Simulation summary

At the rev-vdW-DF2 with HSE06 band edges level, bismuth replacing tantalum in B-Ta₂O₅ (Δμ_i = 0 for all elements, relative to the elemental phases) (remark: not checked against measurements) shows a defect formation energy E^f for a mid-gap Fermi level of 7.88 eV and an equilibrium charge state for a mid-gap Fermi level of -2 e.
According to HISS + one-dimensional multiphonon theory with HSE06 coupling, a tin–vacancy defect pair (Sn_{Ga}–V_{Ga}) in GaN (spin-polarized, total moment 2 μB at charge state 0 and 1 μB at charge state -1) (remark: from an extrapolated curve; other routes probably dominate; such values missed their lab check badly, and real capture can be far faster) has a direct nonradiative multiphonon electron capture cross section at T = 300 K, initial charge state 0 of 7.3e-24 cm² and a direct multiphonon-emission cross section for valence-band hole capture at 300 K, q = -1 of 1.6e-19 cm².